Calculated properties

| formula | symmetry | method | max. phonon frequency [cm^-1] | zone-center wavenumber ν_LO of the highest longitudinal mode [cm^-1] | average phonon frequency [cm^-1] | T_D derived from the average phonon frequency [K] | largest phonon band gap [cm^-1] | zero-point energy [meV atom⁻¹] |
|---|---|---|---|---|---|---|---|---|
| SrCoAs2O7 | P2_1/c, #14 | r2SCAN+U | 926 | 923 | 382 | 733 | 169 | 71.1 |